orthorhombic iron cobalt phosphide (FeCoP) (Pnma, No. 62) by PBEsol → average phonon-limited current spin polarization 87 %, max. current spin polarization P_max over all directions (e–ph scattering only) 94 %, magnitude of the mean phonon-limited current spin polarization 87 %, phonon-limited resistivity along the most conductive direction at room temperature 49.05 μΩ cm
cubic Sm-Y-Co compound SmYCo₄ (F4̄3m, No. 216) by PBEsol → average phonon-limited current spin polarization 56 %, max. current spin polarization P_max over all directions (e–ph scattering only) 56 %, magnitude of the mean phonon-limited current spin polarization 56 %, phonon-limited resistivity along the most conductive direction at room temperature 49.69 μΩ cm
orthorhombic manganese cobalt germanide (Mn₆Co₅Ge) (Cmmm, No. 65) by PBEsol → average phonon-limited current spin polarization 14 %, max. current spin polarization P_max over all directions (e–ph scattering only) 18 %, magnitude of the mean phonon-limited current spin polarization 14 %, phonon-limited resistivity along the most conductive direction at room temperature 19.02 μΩ cm
Fe4CoAl2 (R-3m) by PBEsol → average phonon-limited current spin polarization 26 %, max. current spin polarization P_max over all directions (e–ph scattering only) 71 %, magnitude of the mean phonon-limited current spin polarization 26 %, phonon-limited resistivity along the most conductive direction at room temperature 25.69 μΩ cm
L10 FePd (P4/mmm, No. 123) by PBEsol → average phonon-limited current spin polarization 88 %, max. current spin polarization P_max over all directions (e–ph scattering only) 90 %, magnitude of the mean phonon-limited current spin polarization 88 %, phonon-limited resistivity along the most conductive direction at room temperature 2.28 μΩ cm
tetragonal Fe-Ir compound Fe₄Ir (I4/m, No. 87) by PBEsol → average phonon-limited current spin polarization 47 %, max. current spin polarization P_max over all directions (e–ph scattering only) 48 %, magnitude of the mean phonon-limited current spin polarization 47 %, phonon-limited resistivity along the most conductive direction at room temperature 14.31 μΩ cm
Co24Pt5 (I-43m) by PBEsol → average phonon-limited current spin polarization 98 %, max. current spin polarization P_max over all directions (e–ph scattering only) 98 %, magnitude of the mean phonon-limited current spin polarization 98 %, phonon-limited resistivity along the most conductive direction at room temperature 11.39 μΩ cm
tetragonal Mn-Pt-Sn compound MnPt₁₂Sn₃ (P4/mmm, No. 123) by PBEsol → average phonon-limited current spin polarization 26 %, max. current spin polarization P_max over all directions (e–ph scattering only) 28 %, magnitude of the mean phonon-limited current spin polarization 26 %, phonon-limited resistivity along the most conductive direction at room temperature 34.08 μΩ cm
orthorhombic Fe-Co-Al compound Fe₂Co₃Al (Cmmm, No. 65) by PBEsol → average phonon-limited current spin polarization 88 %, max. current spin polarization P_max over all directions (e–ph scattering only) 95 %, magnitude of the mean phonon-limited current spin polarization 88 %, phonon-limited resistivity along the most conductive direction at room temperature 4.54 μΩ cm